DFT results

The (100) facet of Hf3NiGe2 [Pnma] (10.6 Å thick layer) was studied in r²SCAN+rVV10, where its surface formation energy equals 2.17 J/m².

Within HSE12, the (11-20) facet of MgGa [P-6m2] (6.3 Å thick layer) (remark: doubtful: it includes the strain energy of another functional's geometry) is found to have a surface formation energy of 0.68 J/m².

Within HISS, the (110) surface of Ga2PBi [I-42d] (6.2 Å film) (remark: doubtful: it includes the strain energy of another functional's geometry) is found to have a surface formation energy of 0.65 J/m².

Within vdW-DF-cx, the (100) surface of LaPdGeN [P4/nmm] (3.9 Å film) (remark: doubtful: it includes the strain energy of another functional's geometry) is found to have a surface formation energy of 1.20 J/m².

Within MEAM (force field), the (10-10) facet of Ti5Co [P63/mmc] (9.4 Å thick layer) is found to have a surface formation energy of 2.54 J/m².

The (11-20) facet of ordered Sr0.5Ca0.5AuGa [P-3m1] (6.8 Å thick layer) was studied in rev-vdW-DF2 (remark: doubtful: it includes the strain energy of another functional's geometry), where its surface formation energy equals 1.08 J/m².

Within PET-MAD-S 1.6 (machine-learned potential), the (110) facet of Ta5Mo4 [I4/mmm] (13.6 Å thick layer) is found to have a surface formation energy of 2.72 J/m².

Within r2SCAN meta-GGA, the (010) facet of Sr2PtZn [Amm2] (8.9 Å thick layer) is found to have a surface formation energy of 0.64 J/m².

Within r2SCAN meta-GGA, the (0001) facet of Ni2Se3 [R-3c] (7.8 Å thick layer) (remark: doubtful: it includes the strain energy of another functional's geometry) is found to have a surface formation energy of 0.21 J/m².

Within DFT (PBEsol), the (10-10) facet of ZrNbMn4 [P-3m1] (12.5 Å thick layer) (remark: doubtful) is found to have a surface formation energy of 2.82 J/m².

Within r2SCAN meta-GGA, the (10-10) facet of ordered K2.5Li0.5Sb [R-3m] (5.1 Å thick layer) is found to have a surface formation energy of 0.26 J/m².

Within HSEsol, the (11-20) surface of NaGdSe2 [R-3m] (8.3 Å film) (remark: doubtful: it includes the strain energy of another functional's geometry) is found to have a surface formation energy of 0.77 J/m².

The (110) facet of ordered Sr1.5Ca0.5Zn [P4mm] (8.1 Å thick layer) was studied in r2SCAN meta-GGA, where its surface formation energy equals 0.50 J/m².

Within DFT (PBEsol), the (110) surface of CaIrB [C2/m] (10.9 Å film) is found to have a surface formation energy of 1.26 J/m².

The (10-10) facet of Ca3Pt2In3 [P-62m] (6.4 Å thick layer) was studied in vdW-DF-cx (remark: doubtful: it includes the strain energy of another functional's geometry), where its surface formation energy equals 1.05 J/m².

Within vdW-DF-C09, the (10-10) facet of Ru5Rh [R32] (5.4 Å thick layer) (remark: doubtful: it includes the strain energy of another functional's geometry) is found to have a surface formation energy of 4.00 J/m².

The (100) facet of SrCa2Pd2 [P4/mbm] (11.8 Å thick layer) was studied in HSE06 hybrid DFT (remark: doubtful: it includes the strain energy of another functional's geometry), where its surface formation energy equals 0.64 J/m².

Within HISS, the (100) facet of TiRuSi [Pnma] (6.0 Å thick layer) (remark: doubtful: it includes the strain energy of another functional's geometry) is found to have a surface formation energy of 3.01 J/m².

Within HSE06 hybrid DFT, the (010) facet of HgGa2Se2 [C2/m] (3.7 Å thick layer) (remark: doubtful: it includes the strain energy of another functional's geometry) is found to have a surface formation energy of 0.36 J/m².

The (010) facet of Li2UTe3 [C2/m] (6.4 Å thick layer) was studied in DFT (PBEsol), where its surface formation energy equals 0.89 J/m².

Within DFT-LDA, the (001) surface of MgIr2O6 [P42/mnm] (13.9 Å film) (remark: doubtful: it includes the strain energy of another functional's geometry) is found to have a surface formation energy of 3.03 J/m².

Within DFT-LDA, the (11-20) facet of RuPt [P-6m2] (8.2 Å thick layer) (remark: doubtful: it includes the strain energy of another functional's geometry) is found to have a surface formation energy of 2.82 J/m².

Within DFT (PBEsol), the (001) surface of Sc2Ti2CBi2 [I4/mmm] (22.3 Å film) is found to have a surface formation energy of 0.57 J/m².

The (10-11) facet of Li3In2 [R-3m] (7.8 Å thick layer) was studied in DFT (PBEsol), where its surface formation energy equals 0.77 J/m².